First-principles data

r2SCAN gives H solute at the Σ9(114)[1-10] STGB in bcc W (areal solute density 1/0.85 nm⁻²) (remark: not checked against measurements) a free-surface segregation energy from an interstitial site in bulk W (negative if bound) (solute at its most stable site on either fracture surface) of -1.98 eV.